Calculated properties

formula & space group & case & theory & result & experimental value \\
\hline
Ti₂RuSi₂ & Immm, #71 & +0.8% biaxial strain parallel to (001) & r2SCAN+SOC & density of states within about 0.2 eV of the Fermi level 0.645 states/eV per atom; energy relative to the unstrained cell 2.668 meV/atom; mean in-plane stress, positive in tension 3.568 GPa & - \\
InGa6N7 & R3m & - & GGA-PBEsol & lowest optical phonon at the zone centre (negative if imaginary) 54.24 cm⁻¹ & - \\
Sb₂O₃ & P4̄2₁c, #114 & - & HSE06 hybrid DFT & computed band gap 3.48 eV & Sb2O3 (senarmontite, Fd-3m): band gap 4.2 eV \\
Ba₂MgCd₃Ge₄ & C222, #21 & +1% biaxial strain parallel to (001) & r2SCAN meta-GGA & energy relative to the unstrained cell 1.398 meV/atom; mean in-plane stress, positive in tension 0.824 GPa & - \\
SrIr₅ & P6/mmm, #191 & - & BEEF-vdW & volume 18.4 Å³ per atom & - \\
BaCrF₆ & R3̄m, #166 & - & DFT-LDA & density of states within about 0.2 eV of the Fermi level 0.922 states/eV per atom; spin polarisation near the Fermi level 100 %; largest spin moment on one atom 1.857 μB & - \\
Lu2AgSn & Fm-3m & - & r2SCAN-L & computed band gap 0.00 eV & - \\
BaHfAs₂ & R3̄m, #166 & - & RPA@r2SCAN & formation energy -1.17 eV per atom & - \\